Simulation summary

Task: estimate the r²SCAN with a full core hole result for an O atom (neighbours Zn at 1.86 Å (which has 2 O), Zn at 1.90 Å (4 O), Zn at 2.05 Å (4 O), Zn at 2.10 Å (4 O); 2.67 Å from the defect) at an O vacancy (charge 0; the missing O was bonded to 1 Ga and 3 Zn; nearest metals Zn at 1.4 Å, Ga at 1.7 Å, Zn at 2.5 Å, Zn at 2.7 Å and Zn at 2.8 Å) in amorphous Ga-Zn mixed oxide with a molar Ga-to-Zn ratio of 1:2 (remark: such values missed their lab check; a learned potential made the glass).
Answer: shift in the O K-edge absorption threshold with respect to the same atom without the defect -0.09 eV and O K-edge absorption centroid shift relative to the same atom without the defect -0.15 eV

Q: What does r²SCAN with half a core hole give for an O atom (neighbours Ga at 1.86 Å (which has 4 O), Ga at 2.04 Å (5 O), Zn at 2.14 Å (5 O), In at 2.41 Å (6 O); 2.33 Å from the defect) at an O vacancy (charge +2; the missing O was bonded to 2 Ga and 1 Zn; nearest metals Ga at 2.0 Å, Zn at 2.2 Å, Ga at 2.2 Å, Ga at 2.9 Å and Ga at 2.9 Å) in amorphous In-Ga-Zn oxide (In:Ga:Zn = 1:3:2) (remark: such values missed their lab check; a learned potential made the glass)?
A: The shift in the O K-edge absorption threshold with respect to the same atom without the defect is 0.03 eV and the O K-edge absorption centroid shift relative to the same atom without the defect is -0.09 eV.

Q: What does LAK with a full core hole on r²SCAN geometries give for an O atom (neighbours Ga at 1.85 Å (which has 4 O), Ga at 1.95 Å (5 O), Zn at 2.10 Å (4 O), In at 2.24 Å (5 O); 2.92 Å from the defect) at an O vacancy (charge +2; the missing O was bonded to 2 In and 1 Ga; nearest metals In at 2.6 Å, In at 2.6 Å, Zn at 2.8 Å, In at 2.9 Å and Ga at 3.1 Å) in a-InGaZnO4 (cooling rate 270 K/ps) (remark: such values missed their lab check; a learned potential made the glass)?
A: The shift in the O K-edge absorption threshold with respect to the same atom without the defect is 0.36 eV and the O K-edge absorption centroid shift relative to the same atom without the defect is 0.46 eV.

Task: estimate the LAK with a full core hole on r²SCAN geometries result for an O atom (neighbours In at 2.07 Å (which has 5 O), In at 2.12 Å (6 O), In at 2.15 Å (6 O); 2.21 Å from the defect) at an O vacancy (charge +2; the missing O was bonded to 3 In; nearest metals In at 2.0 Å, In at 2.1 Å, In at 2.2 Å, In at 3.4 Å and In at 3.6 Å) in non-crystalline In2O3 (remark: such values missed their lab check; a learned potential made the glass).
Answer: shift in the O K-edge absorption threshold with respect to the same atom without the defect -0.15 eV and O K-edge absorption centroid shift relative to the same atom without the defect -0.21 eV

Q: What does LAK with a full core hole on r²SCAN geometries give for an O atom (of a hydroxyl; neighbours Zn at 2.03 Å (which has 4 O), Zn at 2.11 Å (5 O), In at 2.18 Å (6 O); H at 0.983 Å; 0.98 Å from the defect) at interstitial H (charge +1; as a hydroxyl; nearest metals In at 2.5 Å, Zn at 2.5 Å, Zn at 2.5 Å, Ga at 2.9 Å and In at 3.2 Å) in amorphous In-Ga-Zn-O (In:Ga:Zn = 1:1:2) (remark: such values missed their lab check; a learned potential made the glass)?
A: The shift in the O K-edge absorption threshold with respect to the same atom without the defect is 2.24 eV and the O K-edge absorption centroid shift relative to the same atom without the defect is 0.58 eV.

Task: estimate the r²SCAN with a full core hole result for an O atom (of a hydroxyl; neighbours Ga at 1.90 Å (which has 4 O), Ga at 1.95 Å (5 O); H at 1.002 Å; 1.0 Å from the defect) at interstitial H (charge +1; as a hydroxyl; nearest metals Ga at 2.2 Å, Ga at 2.4 Å, Ga at 2.5 Å, In at 2.9 Å and Ga at 3.3 Å) in amorphous In-Ga mixed oxide with a molar In-to-Ga ratio of 1:2 (remark: such values missed their lab check; a learned potential made the glass).
Answer: shift in the O K-edge absorption threshold with respect to the same atom without the defect 1.38 eV and O K-edge absorption centroid shift relative to the same atom without the defect 0.67 eV

Q: What does r²SCAN with half a core hole give for an O atom (neighbours Zn at 1.97 Å (which has 4 O), In at 2.02 Å (5 O), Zn at 2.04 Å (5 O); 3.74 Å from the defect) at an O vacancy (charge 0; the missing O was bonded to 1 In and 3 Zn; nearest metals Zn at 1.9 Å, In at 2.2 Å, Zn at 2.3 Å, Zn at 2.3 Å and In at 3.3 Å) in amorphous In-Zn mixed oxide with a molar In-to-Zn ratio of 2:1 (remark: such values missed their lab check; a learned potential made the glass; includes a lasting rearrangement of the glass)?
A: The shift in the O K-edge absorption threshold with respect to the same atom without the defect is -0.41 eV and the O K-edge absorption centroid shift relative to the same atom without the defect is -0.30 eV.

Q: What does LAK with a full core hole on r²SCAN geometries give for an O atom (neighbours Ga at 1.85 Å (which has 3 O), Ga at 1.88 Å (4 O), Zn at 1.92 Å (3 O); 2.8 Å from the defect) at an O vacancy (charge 0; the missing O was bonded to 2 Ga and 2 Zn; nearest metals Zn at 1.7 Å, Ga at 1.8 Å, Ga at 1.8 Å, Zn at 2.6 Å and Zn at 3.1 Å) in amorphous Ga-Zn mixed oxide with a molar Ga-to-Zn ratio of 1:1 (remark: such values missed their lab check; a learned potential made the glass)?
A: The shift in the O K-edge absorption threshold with respect to the same atom without the defect is -0.31 eV and the O K-edge absorption centroid shift relative to the same atom without the defect is 0.05 eV.